Calculated properties

At the r2SCAN+rVV10 with dielectric-dependent hybrid r2SCAN band edges level, I-42d MgSiAs2(001) on P-4m2 InGaAs2(001) [zincblende (100)], fit 2 (remark: not checked against measurements) shows a valence band offset of MgSiAs₂ with respect to InGaAs₂ of -0.53 eV and a conduction band offset of MgSiAs₂ with respect to InGaAs₂ of 0.86 eV.
At the r2SCAN with hybrid band edges level, the Al₀.₈Ge₀.₂O₁.₆/GaN interface (remark: a learned potential made the glass; this method failed a lab check: barrier for electrons) shows a CBO (barrier for electrons) of 2.362 eV.
At the r2SCAN+rVV10 level, the In(101)/Sn-terminated CaSnO₃(010) interface shows an interlayer distance at the interface of 2.17 angstrom.
According to r2SCAN+rVV10, CuInS₂(103) [I4̄2d] grown on AgGaS₂(103) [I4̄2d], coincidence cell 2 has a work of separation W_sep of 1.56 J m⁻², a smallest atom-to-atom distance between the two slabs of 2.30 angstrom and a dipole at the interface of -0.67 eV.
At the r2SCAN+rVV10 with HSE06 band edges level, a Mo₃Te₄(011̄2) [R3̄]/Ag₃PSe₄(110) [Pmn2₁] Schottky contact (remark: this method failed a lab check: a barrier's change between two metals on one substrate) shows a Schottky barrier height for electrons of 0.89 eV and a Schottky barrier height for holes of 0.44 eV.
At the r2SCAN+rVV10 with HSE06 band edges level, the Lu₂Ti₂O₇(110) [Fd3̄m]/Tl₂PtCl₆(110) [Fm3̄m] heterointerface shows a valence band offset of Lu₂Ti₂O₇ with respect to Tl₂PtCl₆ of -0.06 eV and a conduction band offset of Lu₂Ti₂O₇ with respect to Tl₂PtCl₆ of 1.66 eV.
At the r2SCAN+rVV10 level, Mo₂N(101) [I4₁/amd] grown on La₂O₃(0001) [P3̄m1] (remark: this method failed a lab check: work of separation) shows an ideal work of separation of 1.75 J m⁻².
At the r2SCAN+rVV10 with HSE06 band edges level, the InNbO₄(110) [P2/c]/InGaAs₂(100) [P4̄m2] [zincblende (110)] heterointerface shows a valence band offset of InNbO₄ with respect to InGaAs₂ of -2.94 eV and a conduction band offset of InNbO₄ with respect to InGaAs₂ of 1.37 eV.
At the r2SCAN+rVV10 with HSE06 band edges level, a SrAg₅(101̄0) [P6/mmm]/CuRhO₂(011̄2) [R3̄m] Schottky contact (remark: this method failed a lab check: a barrier's change between two metals on one substrate) shows a Schottky barrier height for electrons of 1.28 eV and a Schottky barrier height for holes of 1.01 eV.
At the HSE06+SOC level, an In₀.₁₂₅Al₀.₂₅Ga₀.₆₂₅P/AlAs heterostructure, pseudomorphic on GaAs(110) shows a conduction band offset of AlAs with respect to In₀.₁₂₅Al₀.₂₅Ga₀.₆₂₅P of -0.102 eV, a valence band offset of In₀.₁₂₅Al₀.₂₅Ga₀.₆₂₅P with respect to AlAs of 0.056 eV, a calculated E_g(In₀.₁₂₅Al₀.₂₅Ga₀.₆₂₅P) of 2.015 eV and a calculated E_g(AlAs) of 1.969 eV.
According to r2SCAN+rVV10, P-6m2 WC(10-10) on Pnma YF3(010) (remark: this method failed a lab check: work of separation) has an ideal work of separation of 0.33 J m⁻².
At the r2SCAN level, Se in place of Sb at the interface of InAs on GaSb(001) (1.33×10¹⁴ per cm²) shows an interfacial segregation energy relative to bulk GaSb of -0.26 eV.
According to r2SCAN with HSE06 band edges, O-terminated diamond(110) with an ErSi overlayer (remark: this method failed its lab check; 4f levels left out) has a Schottky barrier height for electrons of 2.68 eV and a Schottky barrier height for holes of 2.62 eV.
According to r2SCAN+rVV10 with HSE06 band edges, the GdVO₄(100) [I4₁/amd]/YPO₄(100) [I4₁/amd] heterointerface (remark: 4f levels left out) has a valence band offset of GdVO₄ with respect to YPO₄ of -0.08 eV and a conduction band offset of GdVO₄ with respect to YPO₄ of -3.49 eV.
According to r2SCAN, the crystalline Ta₃Pt/HfSiO₄ interface, with 2 O/nm² at the interface (remark: a learned potential made the glass; this method failed its lab check) has an effective work function of 4.244 eV.
At the r2SCAN+rVV10 level, Fm-3m MnO(100) on F-43m BP(100) shows a shortest nearest-neighbour distance across the interface of 1.40 angstrom and an interfacial dipole energy of -1.91 eV.
According to r2SCAN with HSE06 band edges, AlGaN₂(0001) with an YIn₃ overlayer (remark: this method failed its lab check) has a Schottky barrier height for electrons of 2.19 eV and a Schottky barrier height for holes of 1.99 eV.
According to a dielectric-dependent hybrid+SOC, a LaGaO₃/NaNbO₃ heterostructure, pseudomorphic on LaGaO₃(001) (remark: this method failed a lab check: barrier for electrons) has a conduction band offset of NaNbO₃ with respect to LaGaO₃ of -2.322 eV.
According to r2SCAN with HSE06 band edges, Nb4N5 on β-Ga2O3(001) (remark: this method failed its lab check) has a Schottky barrier height for electrons of 0.14 eV and a Schottky barrier height for holes of 4.04 eV.
At the r2SCAN+rVV10 level, SrSn₂As₂(0001) [R3̄m] grown on Cu₂WS₄(001) [I4̄2m] shows a shortest nearest-neighbour distance across the interface of 3.41 angstrom and an interfacial dipole energy of -0.42 eV.
According to r2SCAN, NbPd3 on InGaP2(001) has an interfacial energy γ of 0.33 J m⁻².
At the HSE06+SOC level, an Al₀.₀₆₂₅Ga₀.₉₃₇₅P₀.₆₈₇₅Sb₀.₃₁₂₅/Al₀.₃₁₂₅Ga₀.₆₈₇₅As₀.₉₃₇₅P₀.₀₆₂₅ heterostructure, pseudomorphic on AlAs₀.₉₃₇₅P₀.₀₆₂₅(001) shows a conduction band offset of Al₀.₃₁₂₅Ga₀.₆₈₇₅As₀.₉₃₇₅P₀.₀₆₂₅ with respect to Al₀.₀₆₂₅Ga₀.₉₃₇₅P₀.₆₈₇₅Sb₀.₃₁₂₅ of -0.051 eV, a valence band offset of Al₀.₀₆₂₅Ga₀.₉₃₇₅P₀.₆₈₇₅Sb₀.₃₁₂₅ with respect to Al₀.₃₁₂₅Ga₀.₆₈₇₅As₀.₉₃₇₅P₀.₀₆₂₅ of 0.362 eV, a calculated E_g(Al₀.₀₆₂₅Ga₀.₉₃₇₅P₀.₆₈₇₅Sb₀.₃₁₂₅) of 1.457 eV and a calculated E_g(Al₀.₃₁₂₅Ga₀.₆₈₇₅As₀.₉₃₇₅P₀.₀₆₂₅) of 1.768 eV.
At the r2SCAN+rVV10 level, SrSe(100) [Fm3̄m] grown on Zn₂SnO₄(001) [Imma] [spinel (100)] shows an ideal work of separation of 1.17 J m⁻², a shortest nearest-neighbour distance across the interface of 2.39 angstrom and an interfacial dipole energy of -0.03 eV.
At the r2SCAN+rVV10 level, NdNbO₄(110) [C2/c] grown on SiO₂(001) [P4₁2₁2] shows a shortest nearest-neighbour distance across the interface of 1.61 angstrom.
According to r2SCAN with HSE06 band edges, 6H-SiC(0001̄) with a LaZn overlayer (remark: this method failed its lab check) has a Schottky barrier height for electrons of 1.87 eV and a Schottky barrier height for holes of 1.04 eV.
At the a dielectric-dependent hybrid+SOC level, a β-Al₀.₇₅In₀.₅Ga₀.₇₅O₃/β-AlGaO₃ heterostructure, pseudomorphic on β-Ga₂O₃(001) shows a conduction band offset of β-AlGaO₃ with respect to β-Al₀.₇₅In₀.₅Ga₀.₇₅O₃ of 0.813 eV, a calculated E_g(β-Al₀.₇₅In₀.₅Ga₀.₇₅O₃) of 4.990 eV and a calculated E_g(β-AlGaO₃) of 6.044 eV.
According to r2SCAN+rVV10, the SiGe(110) [F4̄3m]/BeTe(110) [F4̄3m] heterointerface (remark: not checked against measurements) has a valence band offset of SiGe with respect to BeTe of 0.67 eV and a conduction band offset of SiGe with respect to BeTe of -0.68 eV.
According to r2SCAN+rVV10, HgIn(011̄2) [R3̄m] grown on OsP₂(010) [Pnnm] (remark: this method failed a lab check: work of separation) has an ideal work of separation of 1.39 J m⁻².
According to r2SCAN, Al in place of Si at the interface of C49-TiSi2(010) on Si(001) (1.69×10¹⁴ per cm²) (remark: a nearly equal site gives another shift; an idealized interface; this method failed its lab check) has an electron SBH of 0.60 eV and a barrier height for hole injection from the contact of 0.18 eV.
According to r2SCAN+rVV10 with HSE06 band edges, 1L-HfSe₃/1L-CdI₂ has a conduction band offset of HfSe₃ with respect to CdI₂ of -1.089 eV.
According to r2SCAN+rVV10, AgCoO₂(0001) [P6₃/mmc] grown on Ba₂ZrS₄(001) [I4/mmm] has an ideal work of separation of 1.49 J m⁻², a shortest nearest-neighbour distance across the interface of 2.37 angstrom and an interfacial dipole energy of 1.37 eV.
According to r2SCAN, the crystalline AlNb/ZrO₂ interface, with 7 O/nm² at the interface (remark: a learned potential made the glass; this method failed its lab check) has an effective work function of 3.702 eV.